{"compound": "Y2Ti2Ge2N", "space_group": "I4/mmm, #139", "method": "r2SCAN", "logarithmic volume derivative of the magnetic moment": 2.39, "bulk modulus of elasticity [GPa]": 107}
{"compound": "Ba2AgBi3", "space_group": "Pmm2, #25", "method": "r2SCAN+rVV10", "density of states at the Fermi level with spin-orbit coupling [per eV per atom]": 0.37}
{"compound": "Ac2InSbO7", "space_group": "Imma", "method": "r2SCAN", "r2SCAN band gap before spin-orbit correction [eV]": 2.56}
{"compound": "Pt3Ge", "space_group": "I4/mcm, #140", "method": "r2SCAN", "mean Bader effective charge QB of Pt [e]": -0.30, "mean Bader effective charge QB of Ge [e]": 0.89}
{"compound": "Na3Ni3AsO8", "space_group": "P-1, #2", "method": "r2SCAN+U", "Curie–Weiss θ [K]": 20}
{"compound": "BaSr3Sn4O12", "space_group": "Pm", "method": "r2SCAN", "Bader volume averaged over Ba sites [Å^3]": 21.0, "Bader volume averaged over Sr sites [Å^3]": 16.3, "Bader volume averaged over Sn sites [Å^3]": 9.5, "Bader volume averaged over O sites [Å^3]": 13.5}
{"compound": "C8H16Br4S2Te", "space_group": "P21/c", "method": "r2SCAN+rVV10", "energy separation between the two highest valence bands [eV]": 0.00}
{"compound": "BaGaN", "space_group": "Pmma, #51", "method": "r2SCAN+rVV10", "mean atomic volume [Å3/atom]": 22.6}